Calculations on magnesium germanium phosphide (I-42d) with r²SCAN, under hydrostatic pressure yield a B (hydrostatic compression) of 71 GPa. With r²SCAN+U, under hydrostatic pressure, we obtain for zircon-type gadolinium vanadate a B (hydrostatic compression) of 132 GPa. Calculations on Ba₂YMn₃O₇ (Pmmm) with r²SCAN, under hydrostatic pressure yield a B (hydrostatic compression) of 126 GPa. With r²SCAN, under hydrostatic pressure, we obtain for Mg₄ZnO₅ (C2/m) a B (hydrostatic compression) of 171 GPa.